First-principles data

According to r2SCAN+rVV10, KSbO₂ (C2/c, no. 15) has a mean atomic volume of 18.1 A^3/atom.